- CaSn2I6 in No. 166: r²SCAN+rVV10 electron effective mass 0.41 electron masses
- Ba2TeSe4 in No. 11: r²SCAN+rVV10 electron effective mass 0.47 electron masses
- BiCuW2O8 in No. 2: r2SCAN electron effective mass 1.50 electron masses
- Fr3Bi2Cl9 in No. 164: r²SCAN+rVV10 electron effective mass 0.67 electron masses
- rock salt SrTe: r²SCAN+rVV10 electron effective mass 0.36 electron masses
- Sc(HPO4)(H2PO4)·H2O in No. 14: r2SCAN electron effective mass 10.00 electron masses
- Fr3Ni2F7 in No. 139: r²SCAN+U electron effective mass 5.70 electron masses
- MoSb2O6 in No. 2: r2SCAN electron effective mass 1.40 electron masses